Computed values

r²SCAN gives Sc2RuSi2 (scandium ruthenium silicide) [C2/m] a number of 3d electrons per scandium atom in filled states of 1.8, a centre of gravity of the occupied Sc 3d states with respect to the Fermi energy of -2.06 eV, a number of 4d electrons per ruthenium atom in filled states of 7.5, a centre of gravity of the occupied Ru 4d states with respect to the Fermi energy of -2.77 eV, a number of 3p electrons per silicon atom in filled states of 3.1 and a centre of gravity of the occupied Si 3p states with respect to the Fermi energy of -3.33 eV.

r²SCAN predicts that Ti2Mn2Ir2GaGe [P-4m2] has a dip position in the reflection spectrum of 470 nm and a R_min at the reflectivity dip of 45 %.

r²SCAN gives Zr4PSe5 [C2/m] a C_abs/V of a small sphere in water (400–700 nm) of 19 μm²/μm³ and a C_abs/V of a small sphere in water (700–1350 nm) of 4.8 μm²/μm³.

r2SCAN+U shifted to the HSE06 gap gives Ba4YMo3O12 (barium yttrium molybdenum oxide) [Immm] a static index of refraction (electronic only) of 2.48, an electronic contribution to the dielectric constant of 6.17, an index of refraction at 589 nm of 2.79, a birefringence Δn at long wavelengths of 0.132, an optical birefringence at 589 nm of 1.470 and a direct absorption onset at α = 1 μm⁻¹ of 1.23 eV.

r2SCAN+U predicts that Na2AlCrF8 (sodium aluminum chromium fluoride) [Cmmm] has a mean atomic volume of 12.1 Å³ per atom.

HSE06 gives RaBiO3 (radium bismuth oxide) [C2/m] a calculated band gap of 0.46 eV.

r2SCAN+U predicts that Mn3O5F [C2/m] has an elastic modulus c46 of 37.9 GPa.

r²SCAN gives Rb2CaV2O7 [P21/c] a calculated band gap of 3.91 eV.